Relaxed structures from a DFT study of an O vacancy holding one H in amorphous In-Sn-Zn oxide (In:Sn:Zn = 1:1:1)

They can include metastable forms and reference structures, such as a clean host or a free molecule. Learned potentials proposed many of the starting structures, and made any amorphous part.

A periodic cell (HIn20O89Sn20Zn20, charge +1), relaxed in r2SCAN:
150
Lattice="12.3963 0 0 0 12.3963 0 0 0 12.3963" pbc="T T T"
O 2.793 4.794 0.034
Sn 8.946 8.147 0.04
O 7.337 1.297 0.095
Sn 5.574 8.768 0.21
O 1.663 2.378 0.412
O 9.173 6.261 0.523
O 7.635 9.611 0.487
O 6.636 4.325 0.583
O 0.528 7.414 0.566
O 5.176 10.629 0.635
O 11.858 5.047 0.696
O 4.399 1.85 0.764
Zn 9.985 4.433 0.934
In 7.868 11.663 0.948
O 12.131 10.234 1.115
Zn 6.163 2.583 1.194
Sn 1.18 4.194 1.343
O 3.05 11.911 1.317
In 2.504 7.696 1.388
O 9.589 2.415 1.511
Zn 1.397 10.983 1.64
In 7.407 5.817 1.655
O 9.929 11.877 1.67
O 4.621 7.87 1.788
O 9.972 8.361 1.94
Zn 11.612 6.856 1.958
In 11.326 1.399 2.148
In 2.854 1.411 2.221
O 1.923 5.892 2.315
O 6.567 11.973 2.544
O 0.892 0.341 2.582
O 12.258 3.239 2.631
O 2.268 9.42 2.593
In 4.571 11.078 2.599
O 2.547 3.398 2.746
In 10.652 10.217 2.703
O 8.914 4.777 2.822
O 7.067 7.488 2.825
Zn 8.474 2.919 3.063
O 6.455 2.707 3.164
O 5.061 5.427 3.465
Zn 8.708 8.223 3.545
O 4.298 0.571 3.735
Sn 5.234 7.499 3.656
Sn 3.051 5.107 3.808
O 11.56 6.458 3.785
O 9.001 10.097 4.047
Sn 6.46 0.832 4.076
O 4.769 9.609 4.079
O 11.242 0.985 4.216
Zn 0.852 3.174 4.242
O 8.448 1.372 4.284
O 3.254 7.223 4.271
O 11.915 10.594 4.266
Sn 0.617 12.309 4.542
In 9.978 5.45 4.571
Sn 2.57 9.127 4.598
In 5.781 3.954 4.914
O 1.408 4.881 4.991
O 2.24 11.074 4.987
O 1.573 1.633 5.131
O 8.835 7.105 5.106
O 3.739 3.696 5.2
Zn 0.441 6.561 5.405
O 0.797 8.495 5.382
Zn 3.611 1.573 5.493
O 9.671 3.622 5.543
O 6.848 11.746 5.537
Sn 9.942 1.587 5.609
O 5.595 7.441 5.62
O 5.702 1.869 5.663
Sn 8.699 10.649 5.916
O 7.094 5.023 6.075
In 5.524 10.081 6.111
Sn 12.077 9.947 6.222
O 7.407 9.235 6.44
Sn 7.396 7.104 6.492
O 3.603 9.262 6.5
O 0.093 11.924 6.466
O 11.406 5.812 6.604
O 9.261 0.02 6.794
Zn 2.544 4.621 6.753
O 11.36 2.003 6.915
O 10.236 9.706 6.858
Zn 11.655 3.892 6.966
H 7.98 2.228 7.142
O 1.979 6.603 7.074
Zn 2.623 10.926 7.078
O 2.919 0.512 7.165
In 6.505 0.903 7.348
In 0.929 1.396 7.304
In 4.081 7.183 7.295
In 8.311 4.038 7.469
O 4.362 5.063 7.504
O 1.177 3.516 7.614
O 0.955 9.826 7.823
O 5.412 11.425 7.829
O 8.604 6.375 7.929
O 6.139 7.519 8.098
O 10.196 4.146 8.327
O 5.043 2.091 8.386
Sn 10.507 6.171 8.407
In 1.206 7.763 8.681
O 11.317 8.005 8.66
O 8.49 10.479 8.926
In 9.508 0.042 9.014
In 3.81 0.486 9.077
Sn 5.117 4.035 9.053
O 7.415 0.516 9.222
O 0.681 0.598 9.21
O 7.139 4.172 9.214
O 3.32 7.755 9.188
Zn 1.318 4.239 9.402
Sn 9.979 9.272 9.447
O 2.86 10.969 9.353
In 6.521 10.896 9.559
Sn 0.801 10.995 9.586
O 11.103 10.985 9.555
O 3.234 4.09 9.928
O 10.033 1.716 10.028
Sn 6.632 7.328 10.001
O 1.25 6.11 10.089
Zn 10.639 3.676 10.182
O 10.825 5.748 10.304
O 5.319 5.831 10.285
O 8.555 7.959 10.291
Zn 3.377 9.337 10.287
O 1.059 9.159 10.427
O 5.723 9.153 10.485
O 0.158 3.232 10.554
O 5.201 12.217 10.614
Zn 6.426 1.38 10.686
O 2.822 1.35 10.77
In 3.281 6.23 10.778
O 5.429 3.03 10.918
Sn 0.723 1.423 11.149
Zn 7.289 4.19 11.183
Zn 12.271 6.067 11.479
O 10.462 9.213 11.499
O 0.684 11.778 11.503
O 9.099 12.028 11.524
O 9.18 3.683 11.595
Sn 3.524 3.023 11.72
Sn 9.339 1.694 11.949
O 3.571 8.129 11.902
Zn 0.038 8.956 12.02
O 6.794 7.236 12.136
In 11.013 11.427 12.13
Zn 4.186 12.253 12.207
O 11.401 1.209 12.382

A periodic cell (HIn20O89Sn20Zn20, charge +1), relaxed in HSE06:
150
Lattice="12.3963 0 0 0 12.3963 0 0 0 12.3963" pbc="T T T"
O 2.788 4.775 0.019
O 7.348 1.294 0.083
Sn 8.937 8.163 0.056
Sn 5.561 8.768 0.213
O 1.665 2.374 0.4
O 9.166 6.282 0.522
O 7.638 9.615 0.511
O 6.653 4.329 0.59
O 0.538 7.42 0.57
O 4.391 1.845 0.747
O 11.882 5.04 0.7
O 5.18 10.617 0.656
Zn 9.994 4.434 0.917
In 7.898 11.661 0.968
O 12.141 10.252 1.119
Zn 6.159 2.585 1.184
Sn 1.199 4.181 1.337
O 3.071 11.9 1.349
In 2.511 7.686 1.398
O 9.603 2.397 1.505
In 7.42 5.821 1.649
Zn 1.413 10.967 1.703
O 9.944 11.874 1.688
O 4.621 7.879 1.794
O 9.973 8.372 1.947
Zn 11.626 6.849 1.965
In 11.344 1.404 2.148
In 2.863 1.406 2.213
O 1.95 5.873 2.3
O 6.587 11.999 2.543
O 0.907 0.347 2.596
O 12.289 3.227 2.616
O 2.244 9.381 2.61
In 4.61 11.095 2.615
O 2.564 3.389 2.742
In 10.657 10.216 2.707
O 8.919 4.774 2.806
O 7.056 7.465 2.832
Zn 8.477 2.911 3.04
O 6.46 2.705 3.167
O 5.052 5.43 3.476
Zn 8.69 8.232 3.549
O 4.32 0.579 3.73
Sn 5.228 7.496 3.657
Sn 3.058 5.104 3.804
O 11.547 6.431 3.79
O 9 10.105 4.039
Sn 6.474 0.841 4.086
O 4.773 9.613 4.073
O 11.248 0.992 4.213
Zn 0.878 3.175 4.233
O 8.448 1.389 4.298
O 3.257 7.227 4.262
O 11.921 10.61 4.257
Sn 0.62 12.316 4.546
In 9.956 5.444 4.559
Sn 2.573 9.121 4.604
In 5.783 3.952 4.905
O 1.425 4.891 4.98
O 2.23 11.062 4.981
O 1.573 1.629 5.135
O 8.812 7.085 5.098
O 3.749 3.708 5.199
Zn 0.427 6.562 5.405
O 0.796 8.506 5.373
Zn 3.614 1.577 5.49
O 9.69 3.626 5.538
O 6.853 11.745 5.525
Sn 9.95 1.591 5.603
O 5.597 7.439 5.618
O 5.71 1.871 5.664
Sn 8.7 10.654 5.9
O 7.082 5.017 6.076
In 5.532 10.082 6.1
Sn 12.081 9.956 6.205
O 7.41 9.239 6.421
Sn 7.389 7.104 6.491
O 3.616 9.268 6.487
O 0.115 11.92 6.46
O 11.419 5.822 6.643
O 9.269 0.017 6.779
Zn 2.537 4.639 6.754
O 10.244 9.72 6.801
O 11.366 2 6.898
Zn 11.635 3.893 6.981
H 7.974 2.227 7.133
O 1.992 6.626 7.08
Zn 2.614 10.928 7.072
O 2.914 0.521 7.172
In 0.928 1.405 7.303
In 4.088 7.191 7.312
In 6.483 0.91 7.357
In 8.288 4.038 7.47
O 4.353 5.074 7.531
O 1.172 3.519 7.612
O 0.932 9.816 7.819
O 5.42 11.421 7.812
O 8.597 6.377 7.918
O 6.146 7.53 8.103
O 10.161 4.151 8.321
O 5.037 2.088 8.406
Sn 10.488 6.173 8.41
In 1.201 7.762 8.679
O 11.274 8.008 8.68
In 9.495 0.025 9.001
O 8.489 10.467 8.955
In 3.788 0.488 9.082
Sn 5.113 4.037 9.06
O 7.407 0.499 9.21
O 0.669 0.595 9.197
O 7.122 4.157 9.212
O 3.313 7.762 9.192
O 2.83 10.979 9.343
Zn 1.324 4.233 9.407
Sn 9.967 9.269 9.493
In 6.505 10.897 9.54
O 11.088 10.974 9.54
Sn 0.775 10.999 9.564
O 3.243 4.099 9.933
O 10.009 1.684 10.032
Sn 6.619 7.358 10.01
O 1.265 6.117 10.086
Zn 10.63 3.654 10.163
O 10.848 5.728 10.282
O 5.324 5.851 10.277
O 8.545 7.956 10.313
Zn 3.308 9.335 10.299
O 1.051 9.172 10.418
O 0.152 3.211 10.537
O 5.738 9.169 10.496
O 5.182 12.213 10.602
O 2.798 1.375 10.743
Zn 6.414 1.371 10.68
In 3.289 6.23 10.77
O 5.419 3.033 10.923
Sn 0.719 1.418 11.137
Zn 7.296 4.184 11.185
Zn 12.282 6.055 11.475
O 10.454 9.214 11.52
O 0.66 11.784 11.472
O 9.188 3.664 11.597
O 9.117 12.023 11.564
Sn 3.516 3.016 11.708
O 3.57 8.122 11.911
Sn 9.345 1.683 11.953
Zn 0.044 8.967 12.032
O 6.779 7.256 12.14
In 11.026 11.442 12.154
Zn 4.216 12.24 12.232
O 11.41 1.211 12.385

A periodic cell (HIn20O89Sn20Zn20, net moment 1 μB), relaxed in r2SCAN:
150
Lattice="12.3963 0 0 0 12.3963 0 0 0 12.3963" pbc="T T T"
O 7.343 1.257 0.015
Sn 8.984 8.219 0.022
Sn 5.567 8.74 0.158
O 1.668 2.283 0.343
O 9.103 6.25 0.356
O 0.628 7.387 0.504
O 7.577 9.599 0.477
O 6.931 4.323 0.563
O 4.403 1.782 0.683
O 11.958 5.055 0.701
O 5.18 10.6 0.654
In 7.814 11.649 0.922
Zn 6.178 2.625 0.993
O 12.131 10.193 1.12
Zn 10.223 4.268 1.167
Sn 1.253 4.091 1.277
O 3.068 11.863 1.341
In 2.568 7.672 1.379
O 9.569 2.265 1.561
Zn 1.402 10.926 1.629
O 9.889 11.79 1.604
In 7.497 5.823 1.753
O 4.652 7.794 1.791
O 9.807 8.4 1.94
Zn 12.055 6.687 2.032
In 11.322 1.257 2.09
In 2.868 1.375 2.199
O 1.9 5.844 2.276
O 0.897 0.297 2.548
O 12.271 3.129 2.468
O 2.661 3.374 2.612
O 2.25 9.369 2.587
In 4.63 11.087 2.619
O 6.595 11.981 2.609
In 10.644 10.17 2.691
O 9.079 4.775 2.823
O 6.488 2.624 2.909
O 7.043 7.437 2.907
Zn 8.404 2.949 2.981
Zn 8.67 8.259 3.586
O 5.016 5.314 3.697
Sn 5.196 7.408 3.69
O 4.268 0.599 3.777
Sn 2.983 4.987 3.798
O 11.593 6.602 3.796
O 11.145 0.747 4.147
Sn 6.416 0.996 4.052
O 4.753 9.569 4.065
O 9.043 10.118 4.115
O 3.208 7.181 4.247
O 11.999 10.486 4.203
Zn 0.303 3.239 4.342
O 8.381 1.704 4.508
Sn 0.614 12.265 4.505
In 10.088 5.472 4.602
Sn 2.565 9.1 4.58
O 1.288 4.851 4.896
O 2.25 11.059 4.985
O 1.344 1.685 5.108
O 10.746 3.491 5.058
O 8.809 7.032 5.076
O 3.551 3.617 5.282
Zn 0.467 6.556 5.429
O 0.834 8.463 5.43
Zn 3.476 1.596 5.471
O 6.774 11.869 5.523
Sn 10.031 1.555 5.582
In 5.548 4.242 5.574
O 5.604 7.235 5.639
O 5.714 2.054 5.668
In 5.441 10.194 6.042
Sn 8.647 10.666 5.969
O 7.283 9.253 6.23
Sn 12.058 9.913 6.177
O 7.312 5.068 6.417
O 0.015 11.899 6.411
Sn 7.453 7.185 6.546
O 3.6 9.225 6.472
O 11.361 5.835 6.574
Zn 2.394 4.578 6.702
O 9.204 0.03 6.757
O 10.226 9.68 6.845
Zn 11.52 3.843 6.946
O 2.827 0.528 7.112
O 2.008 6.515 7.069
Zn 2.588 10.893 7.081
O 11.144 1.891 7.174
In 6.469 0.898 7.285
In 0.81 1.364 7.288
In 4.112 7.169 7.3
H 7.925 2.334 7.351
O 4.443 4.984 7.361
O 1.022 3.5 7.576
O 0.926 9.801 7.774
O 5.325 11.423 7.796
O 8.934 7.42 7.943
O 6.16 7.507 8.113
In 7.887 3.981 8.157
O 9.93 4.248 8.161
Sn 10.45 6.208 8.35
O 4.989 2.035 8.36
O 8.385 10.478 8.638
In 1.192 7.727 8.662
O 11.428 7.953 8.716
In 9.47 0.021 8.985
In 3.784 0.415 9.019
Sn 5.048 3.989 9.087
O 3.279 7.746 9.138
Sn 9.828 9.152 9.115
O 0.578 0.513 9.175
O 7.351 0.463 9.159
O 2.803 10.934 9.265
Zn 1.261 4.209 9.369
O 10.994 10.883 9.435
In 6.483 10.823 9.504
Sn 0.717 10.907 9.54
O 7.804 5.431 9.724
O 3.16 3.962 9.828
O 9.749 1.819 9.931
Zn 10.677 3.607 10.045
Sn 6.694 7.153 10.008
O 5.144 5.801 10.143
O 1.248 6.061 10.075
O 10.895 5.618 10.177
Zn 3.429 9.329 10.224
O 8.459 8.208 10.384
O 1.101 9.12 10.409
O 5.649 9.117 10.443
O 0.146 3.118 10.481
Zn 6.406 1.341 10.633
O 5.176 12.16 10.583
O 2.781 1.246 10.708
In 3.229 6.231 10.778
O 5.419 2.996 10.888
Sn 0.706 1.319 11.105
Zn 12.24 6.04 11.441
O 9.085 12.006 11.429
Zn 8.125 4.881 11.519
O 10.522 9.189 11.477
O 0.629 11.683 11.456
Sn 3.498 2.922 11.634
O 9.599 3.655 11.752
Sn 9.335 1.669 11.932
O 3.564 8.111 11.89
Zn 0.033 8.915 11.988
O 6.69 7.161 12.109
In 10.948 11.298 12.07
Zn 4.204 12.2 12.204
O 11.365 1.12 12.3
O 2.802 4.708 12.355

A periodic cell (HIn20O89Sn20Zn20, net moment 1 μB), relaxed in HSE06:
150
Lattice="12.3963 0 0 0 12.3963 0 0 0 12.3963" pbc="T T T"
O 7.365 1.262 0.006
Sn 8.972 8.274 0.008
Sn 5.553 8.74 0.133
O 1.675 2.27 0.335
O 9.103 6.318 0.337
O 7.551 9.637 0.436
O 0.659 7.391 0.51
O 6.962 4.354 0.58
O 4.406 1.788 0.672
O 12.002 5.04 0.697
O 5.13 10.567 0.661
In 7.843 11.663 0.935
Zn 6.195 2.647 0.978
O 12.139 10.214 1.149
Zn 10.296 4.196 1.192
Sn 1.282 4.066 1.264
In 2.59 7.669 1.382
O 3.083 11.869 1.372
O 9.592 2.238 1.564
O 9.895 11.79 1.625
Zn 1.416 10.919 1.689
In 7.575 5.836 1.757
O 4.661 7.794 1.787
O 9.724 8.467 1.945
Zn 12.144 6.632 2.049
In 11.347 1.243 2.091
In 2.896 1.373 2.199
O 1.925 5.823 2.262
O 12.276 3.128 2.447
O 0.912 0.305 2.573
O 2.657 3.358 2.621
O 2.245 9.341 2.599
In 4.655 11.091 2.623
O 6.604 11.985 2.606
In 10.635 10.169 2.706
O 9.122 4.765 2.813
O 6.514 2.597 2.894
O 7.026 7.399 2.924
Zn 8.422 2.94 2.979
Zn 8.625 8.289 3.605
O 4.986 5.309 3.737
Sn 5.181 7.392 3.685
O 4.287 0.604 3.78
Sn 2.975 4.972 3.802
O 11.601 6.6 3.793
O 11.16 0.77 4.149
Sn 6.425 0.998 4.057
O 4.75 9.578 4.06
O 9.045 10.134 4.148
O 3.203 7.19 4.234
O 11.977 10.508 4.215
Zn 0.294 3.235 4.332
O 8.388 1.705 4.52
Sn 0.612 12.271 4.518
In 10.1 5.486 4.595
Sn 2.569 9.101 4.584
O 1.287 4.856 4.884
O 2.232 11.052 4.982
O 1.331 1.682 5.121
O 10.739 3.501 5.056
O 8.789 7.012 5.068
O 3.536 3.613 5.293
Zn 0.464 6.568 5.44
O 0.83 8.484 5.417
Zn 3.458 1.593 5.472
O 6.77 11.879 5.53
Sn 10.036 1.555 5.575
In 5.52 4.237 5.601
O 5.594 7.263 5.635
O 5.731 2.065 5.665
In 5.446 10.19 6.03
Sn 8.643 10.673 5.991
O 7.283 9.258 6.226
Sn 12.061 9.922 6.172
O 7.271 5.081 6.426
O 0.025 11.895 6.414
Sn 7.439 7.185 6.535
O 3.606 9.232 6.459
O 11.349 5.841 6.581
Zn 2.369 4.587 6.703
O 9.223 0.027 6.75
O 10.233 9.678 6.836
Zn 11.503 3.847 6.944
O 2.813 0.533 7.121
O 1.998 6.532 7.072
Zn 2.577 10.89 7.084
O 11.144 1.894 7.154
In 6.441 0.904 7.29
In 0.8 1.367 7.297
In 4.106 7.172 7.302
H 7.903 2.348 7.391
O 4.426 4.989 7.368
O 1.006 3.501 7.583
O 0.905 9.791 7.775
O 5.315 11.419 7.779
O 8.933 7.411 7.92
O 6.165 7.501 8.108
In 7.869 4.011 8.152
O 9.907 4.258 8.155
Sn 10.442 6.203 8.35
O 4.976 2.029 8.368
O 8.368 10.481 8.604
In 1.182 7.724 8.676
O 11.409 7.942 8.727
In 9.455 0.013 8.986
In 3.766 0.411 9.021
O 7.342 0.449 9.146
Sn 5.035 3.988 9.089
O 3.268 7.742 9.129
Sn 9.812 9.152 9.05
O 0.57 0.499 9.171
O 2.776 10.937 9.259
Zn 1.26 4.197 9.383
O 10.967 10.865 9.402
In 6.464 10.825 9.478
Sn 0.689 10.897 9.53
O 7.805 5.442 9.731
O 3.162 3.95 9.83
O 9.745 1.796 9.943
Zn 10.675 3.587 10.041
Sn 6.705 7.158 9.995
O 10.937 5.589 10.145
O 5.143 5.805 10.121
O 1.272 6.059 10.081
Zn 3.421 9.324 10.206
O 8.474 8.236 10.358
O 1.08 9.123 10.404
O 5.641 9.133 10.423
O 0.146 3.086 10.473
Zn 6.403 1.331 10.634
O 5.164 12.157 10.572
O 2.766 1.246 10.698
In 3.243 6.227 10.774
O 5.41 2.993 10.881
Sn 0.704 1.302 11.1
Zn 12.255 6.032 11.438
O 0.596 11.676 11.432
Zn 8.168 4.905 11.531
O 10.529 9.216 11.524
O 9.107 12.014 11.458
Sn 3.498 2.905 11.622
O 9.618 3.644 11.768
Sn 9.353 1.663 11.937
O 3.57 8.09 11.885
Zn 0.038 8.924 12.016
O 6.684 7.193 12.068
In 10.952 11.296 12.101
Zn 4.217 12.191 12.217
O 11.378 1.116 12.312
O 2.812 4.68 12.344

A periodic cell (HIn20O89Sn20Zn20, charge -1), relaxed in r2SCAN:
150
Lattice="12.3963 0 0 0 12.3963 0 0 0 12.3963" pbc="T T T"
O 7.355 1.274 0.015
Sn 8.966 8.303 0.005
Sn 5.565 8.746 0.146
O 9.189 6.333 0.305
O 1.68 2.25 0.354
O 7.03 4.365 0.513
O 0.634 7.382 0.526
O 7.543 9.673 0.467
O 4.409 1.777 0.697
O 11.985 5.04 0.705
O 5.095 10.568 0.662
Zn 6.189 2.691 0.925
In 7.828 11.694 0.949
Zn 10.289 4.199 1.196
O 12.139 10.206 1.18
Sn 1.268 4.059 1.269
O 3.052 11.877 1.35
In 2.578 7.659 1.358
O 9.571 2.256 1.562
In 7.599 5.877 1.699
Zn 1.406 10.931 1.675
O 9.896 11.815 1.652
O 4.653 7.758 1.768
O 9.705 8.466 1.96
In 11.312 1.239 2.12
Zn 12.13 6.622 2.081
In 2.885 1.377 2.213
O 1.882 5.831 2.274
O 12.248 3.133 2.466
O 0.9 0.312 2.578
O 2.637 3.363 2.64
O 2.273 9.357 2.577
In 4.61 11.078 2.626
O 6.575 11.974 2.617
In 10.626 10.169 2.724
O 9.113 4.781 2.802
O 6.475 2.618 2.854
Zn 8.377 2.974 2.949
O 7.024 7.426 2.898
Zn 8.598 8.325 3.608
O 4.972 5.287 3.683
Sn 5.178 7.368 3.67
O 4.261 0.587 3.791
Sn 2.942 4.983 3.823
O 11.587 6.602 3.824
Sn 6.402 1.016 4.042
O 4.741 9.552 4.065
O 11.158 0.792 4.189
O 3.188 7.169 4.237
O 9.038 10.157 4.158
O 11.998 10.516 4.21
O 8.375 1.694 4.449
Zn 0.269 3.236 4.353
Sn 0.615 12.29 4.534
In 10.063 5.49 4.625
Sn 2.564 9.088 4.573
O 1.248 4.848 4.917
O 8.777 7.045 5.045
O 2.246 11.049 4.978
O 1.34 1.704 5.135
O 10.72 3.509 5.073
O 3.521 3.625 5.303
O 0.822 8.455 5.394
Zn 3.487 1.607 5.505
Zn 0.423 6.543 5.506
Sn 9.986 1.593 5.594
O 5.675 2.08 5.646
In 5.514 4.282 5.598
O 5.559 7.16 5.622
O 6.771 11.9 5.551
In 5.413 10.228 6.037
Sn 8.605 10.655 6.024
O 7.226 9.221 6.115
Sn 12.071 9.908 6.158
O 7.324 5.064 6.38
O 0.058 11.878 6.444
Sn 7.412 7.169 6.507
O 3.586 9.218 6.469
O 11.276 5.835 6.634
O 9.295 0.001 6.718
Zn 2.39 4.576 6.74
O 10.242 9.636 6.807
Zn 11.484 3.86 6.983
O 2.805 0.512 7.115
O 1.94 6.517 7.082
Zn 2.549 10.88 7.078
O 11.142 1.899 7.178
H 7.995 2.236 7.187
In 6.496 0.962 7.292
In 0.804 1.375 7.313
In 4.081 7.165 7.296
O 4.394 5.005 7.376
O 1.005 3.508 7.609
O 0.891 9.744 7.785
O 5.322 11.423 7.8
O 8.911 7.48 7.87
O 6.148 7.527 8.09
In 7.785 3.973 8.196
O 9.841 4.196 8.171
O 4.972 1.975 8.384
Sn 10.3 6.162 8.43
O 8.341 10.498 8.407
In 1.138 7.677 8.709
O 11.362 7.887 8.788
In 9.502 0.049 8.912
Sn 9.799 9.17 8.938
In 3.793 0.367 9.011
Sn 5.171 3.967 9.085
O 3.262 7.719 9.135
O 7.386 0.439 9.178
O 0.55 0.481 9.184
O 2.773 10.906 9.256
Zn 1.306 4.203 9.4
O 10.946 10.861 9.376
In 6.506 10.819 9.479
Sn 0.681 10.871 9.535
O 8.057 5.663 9.71
O 3.241 3.982 9.825
O 9.812 1.782 9.941
Zn 10.725 3.545 10.025
Sn 6.754 7.213 9.98
O 11.017 5.508 10.139
O 1.302 6.04 10.129
O 5.256 5.814 10.178
Zn 3.422 9.306 10.208
O 8.451 8.423 10.332
O 1.073 9.096 10.424
O 5.649 9.126 10.424
O 0.199 3.079 10.488
Zn 6.409 1.317 10.632
O 5.187 12.13 10.592
O 2.784 1.217 10.705
In 3.308 6.191 10.755
O 5.431 2.964 10.933
Sn 0.716 1.279 11.12
Zn 8.252 4.95 11.471
Zn 12.264 6.038 11.459
O 0.606 11.643 11.452
O 9.092 12.008 11.465
Sn 3.511 2.897 11.619
O 10.551 9.232 11.571
O 9.651 3.645 11.751
Sn 9.349 1.665 11.93
O 3.585 8.09 11.87
Zn 0.031 8.92 12.037
O 6.789 7.24 12.105
In 10.943 11.296 12.122
Zn 4.205 12.202 12.212
O 11.383 1.111 12.326
O 2.823 4.676 12.363

A periodic cell (HIn20O89Sn20Zn20, charge -1), relaxed in HSE06:
150
Lattice="12.3963 0 0 0 12.3963 0 0 0 12.3963" pbc="T T T"
O 7.373 1.277 0.007
Sn 5.554 8.746 0.127
O 1.683 2.243 0.344
O 9.175 6.381 0.306
O 7.53 9.699 0.441
O 7.035 4.392 0.541
O 0.659 7.385 0.529
O 4.406 1.78 0.682
O 12.019 5.027 0.7
O 5.069 10.543 0.672
Zn 6.202 2.699 0.92
In 7.856 11.702 0.961
Zn 10.336 4.154 1.208
O 12.148 10.224 1.199
Sn 1.292 4.041 1.259
In 2.594 7.657 1.362
O 3.071 11.875 1.38
O 9.592 2.235 1.563
In 7.648 5.881 1.719
Zn 1.42 10.921 1.729
O 9.908 11.816 1.674
O 4.659 7.766 1.77
O 9.655 8.51 1.964
In 11.336 1.231 2.118
Zn 12.18 6.593 2.084
In 2.906 1.374 2.208
O 1.914 5.812 2.259
O 12.26 3.129 2.449
O 0.914 0.316 2.597
O 2.639 3.35 2.641
O 2.259 9.328 2.593
In 4.642 11.087 2.632
O 6.591 11.983 2.616
In 10.621 10.167 2.733
O 6.501 2.593 2.849
O 9.143 4.772 2.8
O 7.012 7.395 2.916
Zn 8.397 2.961 2.951
Zn 8.571 8.34 3.623
O 4.953 5.289 3.718
Sn 5.167 7.361 3.669
O 4.28 0.592 3.787
Sn 2.943 4.97 3.82
O 11.595 6.592 3.816
Sn 6.412 1.018 4.051
O 4.737 9.567 4.061
O 11.17 0.808 4.185
O 3.188 7.178 4.229
O 9.041 10.164 4.179
O 11.978 10.533 4.219
Zn 0.269 3.234 4.345
O 8.38 1.7 4.474
Sn 0.613 12.292 4.541
In 10.077 5.497 4.619
Sn 2.568 9.089 4.578
O 1.257 4.854 4.902
O 8.765 7.024 5.042
O 2.227 11.041 4.978
O 1.33 1.697 5.144
O 10.717 3.513 5.07
O 3.512 3.623 5.305
O 0.819 8.475 5.389
Zn 3.478 1.604 5.503
Zn 0.427 6.553 5.505
Sn 9.999 1.586 5.587
O 5.681 2.084 5.643
In 5.492 4.273 5.62
O 5.555 7.202 5.619
O 6.77 11.905 5.554
In 5.423 10.218 6.029
Sn 8.605 10.662 6.033
O 7.235 9.227 6.118
Sn 12.073 9.919 6.154
O 7.285 5.077 6.384
O 0.059 11.88 6.44
Sn 7.404 7.17 6.501
O 3.592 9.225 6.457
O 11.272 5.835 6.634
O 9.303 0.001 6.715
Zn 2.373 4.587 6.736
O 10.247 9.64 6.796
Zn 11.471 3.86 6.979
O 2.795 0.518 7.123
O 1.934 6.535 7.084
Zn 2.543 10.88 7.081
O 11.142 1.901 7.16
H 7.968 2.233 7.221
In 6.482 0.967 7.298
In 0.797 1.376 7.317
In 4.081 7.167 7.299
O 4.381 5.013 7.375
O 0.997 3.506 7.609
O 0.873 9.748 7.785
O 5.315 11.417 7.783
O 8.912 7.462 7.858
O 6.156 7.521 8.088
In 7.764 4.002 8.189
O 9.814 4.209 8.164
O 4.973 1.965 8.398
Sn 10.306 6.161 8.419
O 8.332 10.49 8.392
In 1.133 7.681 8.713
O 11.349 7.884 8.782
In 9.488 0.038 8.91
Sn 9.788 9.164 8.905
In 3.779 0.367 9.012
Sn 5.168 3.97 9.089
O 3.253 7.721 9.126
O 7.379 0.413 9.175
O 0.541 0.472 9.178
O 2.751 10.913 9.254
Zn 1.309 4.188 9.407
O 10.924 10.848 9.355
In 6.486 10.82 9.454
Sn 0.658 10.869 9.527
O 8.038 5.661 9.724
O 3.248 3.978 9.822
O 9.8 1.759 9.95
Zn 10.709 3.534 10.024
Sn 6.757 7.215 9.975
O 11.032 5.497 10.109
O 1.316 6.041 10.123
O 5.246 5.825 10.161
Zn 3.412 9.305 10.195
O 8.468 8.423 10.317
O 1.052 9.102 10.415
O 5.649 9.138 10.41
O 0.19 3.058 10.475
Zn 6.403 1.307 10.633
O 5.17 12.127 10.582
O 2.765 1.233 10.685
In 3.312 6.191 10.746
O 5.425 2.964 10.93
Sn 0.712 1.272 11.111
Zn 12.275 6.019 11.449
O 0.579 11.646 11.43
Zn 8.262 4.965 11.494
O 9.114 12.016 11.504
Sn 3.511 2.886 11.605
O 10.55 9.251 11.614
O 9.65 3.635 11.761
Sn 9.362 1.659 11.936
O 3.59 8.076 11.868
O 6.779 7.267 12.076
Zn 0.033 8.926 12.057
In 10.952 11.299 12.149
Zn 4.223 12.192 12.228
O 11.394 1.112 12.332
O 2.822 4.651 12.346
Sn 8.952 8.338 12.394
